First-principles data

At the r²SCAN level, Mn3CoP4 (Pm, no. 6) shows a ⟨q_Bader⟩(Mn) of 0.71 e, a ⟨q_Bader⟩(Co) of 0.22 e and a ⟨q_Bader⟩(P) of -0.59 e.
At the r²SCAN+rVV10 level, Ag3BiTe3 (R-3, no. 148) shows a ⟨q_Bader⟩(Ag) of 0.15 e, a ⟨q_Bader⟩(Bi) of 0.82 e and a ⟨q_Bader⟩(Te) of -0.43 e.
According to r²SCAN, Ti2GaAl3 (Cmmm) has a ⟨q_Bader⟩(Ti) of 0.95 e, a ⟨q_Bader⟩(Ga) of -1.19 e and a ⟨q_Bader⟩(Al) of -0.24 e.
At the r²SCAN+rVV10 level, Rb4AgAuSb2 (C2/m, no. 12) shows a ⟨q_Bader⟩(Rb) of 0.73 e, a ⟨q_Bader⟩(Ag) of -0.30 e, a ⟨q_Bader⟩(Au) of -0.73 e and a ⟨q_Bader⟩(Sb) of -0.94 e.
According to r²SCAN+U, Li2CrF6 (P2_1/c, no. 14) has a ⟨q_Bader⟩(Li) of 0.92 e, a ⟨q_Bader⟩(Cr) of 2.34 e and a ⟨q_Bader⟩(F) of -0.70 e.
At the r²SCAN level, RbNa2VO4 (I-42m, no. 121) shows a ⟨q_Bader⟩(Rb) of 0.84 e, a ⟨q_Bader⟩(Na) of 0.88 e, a ⟨q_Bader⟩(V) of 2.23 e and a ⟨q_Bader⟩(O) of -1.21 e.
According to r²SCAN, TiNb3Mn8 (Cm) has a ⟨q_Bader⟩(Ti) of 1.25 e, a ⟨q_Bader⟩(Nb) of 0.62 e and a ⟨q_Bader⟩(Mn) of -0.39 e.
According to r²SCAN, PrCr2Al20 (Fd-3m, no. 227) has a ⟨q_Bader⟩(Pr) of 1.13 e, a ⟨q_Bader⟩(Cr) of -1.46 e and a ⟨q_Bader⟩(Al) of 0.09 e.
According to r²SCAN, BaCa2Ga2 (C2/m) has a ⟨q_Bader⟩(Ba) of 1.11 e, a ⟨q_Bader⟩(Ca) of 0.96 e and a ⟨q_Bader⟩(Ga) of -1.52 e.
According to r²SCAN+rVV10, Cs2SnSe3 (C2/m) has a ⟨q_Bader⟩(Cs) of 0.81 e, a ⟨q_Bader⟩(Sn) of 1.25 e and a ⟨q_Bader⟩(Se) of -0.95 e.
At the r²SCAN+rVV10 level, SrPtSb (P-6m2) shows a ⟨q_Bader⟩(Sr) of 1.46 e, a ⟨q_Bader⟩(Pt) of -1.21 e and a ⟨q_Bader⟩(Sb) of -0.24 e.
According to r²SCAN, Ca2AlVO6 (P2_1/c, no. 14) has a ⟨q_Bader⟩(Ca) of 1.61 e, a ⟨q_Bader⟩(Al) of 2.60 e, a ⟨q_Bader⟩(V) of 2.39 e and a ⟨q_Bader⟩(O) of -1.37 e.
At the r²SCAN level, V2Pd3Au2 (P-1, no. 2) shows a ⟨q_Bader⟩(V) of 0.92 e, a ⟨q_Bader⟩(Pd) of -0.40 e and a ⟨q_Bader⟩(Au) of -0.31 e.
At the r²SCAN level, NpBPO (Pmc2_1, no. 26) shows a ⟨q_Bader⟩(Np) of 1.57 e, a ⟨q_Bader⟩(B) of 1.03 e, a ⟨q_Bader⟩(P) of -1.08 e and a ⟨q_Bader⟩(O) of -1.52 e.
At the r²SCAN+U level, CaMoF5 (C2/c, no. 15) shows a ⟨q_Bader⟩(Ca) of 1.72 e, a ⟨q_Bader⟩(Mo) of 2.20 e and a ⟨q_Bader⟩(F) of -0.78 e.
According to r²SCAN+rVV10, C2H8Cl2MnN4O2 (Iba2) has a ⟨q_Bader⟩(Mn) of 1.50 e, a ⟨q_Bader⟩(C) of 2.04 e, a ⟨q_Bader⟩(O) of -1.31 e, a ⟨q_Bader⟩(N) of -1.32 e, a ⟨q_Bader⟩(H) of 0.48 e and a ⟨q_Bader⟩(Cl) of -0.76 e.
According to r²SCAN, MgNb2O4 (Pbcm, no. 57) has a ⟨q_Bader⟩(Mg) of 1.78 e, a ⟨q_Bader⟩(Nb) of 1.79 e and a ⟨q_Bader⟩(O) of -1.34 e.
At the r²SCAN level, Ca6CuGa5 (Cmmm, no. 65) shows a ⟨q_Bader⟩(Ca) of 1.30 e, a ⟨q_Bader⟩(Cu) of -1.20 e and a ⟨q_Bader⟩(Ga) of -1.32 e.
At the r²SCAN level, CaPdCu2Ga4 (R-3m) shows a ⟨q_Bader⟩(Ca) of 1.40 e, a ⟨q_Bader⟩(Pd) of -0.64 e, a ⟨q_Bader⟩(Cu) of -0.27 e and a ⟨q_Bader⟩(Ga) of -0.05 e.
According to r²SCAN+rVV10, YAgCl4 (P2/m, no. 10) has a ⟨q_Bader⟩(Ag) of 0.61 e, a ⟨q_Bader⟩(Y) of 2.18 e and a ⟨q_Bader⟩(Cl) of -0.70 e.
According to r²SCAN, EuB2Se4 (I422) has a ⟨q_Bader⟩(Eu) of 1.49 e, a ⟨q_Bader⟩(B) of 0.83 e and a ⟨q_Bader⟩(Se) of -0.79 e.
At the r²SCAN level, Ca2Pt5Au5 (Pmmm) shows a ⟨q_Bader⟩(Ca) of 1.54 e, a ⟨q_Bader⟩(Pt) of -0.34 e and a ⟨q_Bader⟩(Au) of -0.28 e.
At the r²SCAN level, PdPtCuSn (I-4m2, no. 119) shows a ⟨q_Bader⟩(Pd) of -0.32 e, a ⟨q_Bader⟩(Pt) of -0.80 e, a ⟨q_Bader⟩(Cu) of 0.24 e and a ⟨q_Bader⟩(Sn) of 0.89 e.
According to r²SCAN, Fe6CoPd (R-3m, no. 166) has a ⟨q_Bader⟩(Fe) of 0.19 e, a ⟨q_Bader⟩(Co) of -0.26 e and a ⟨q_Bader⟩(Pd) of -0.87 e.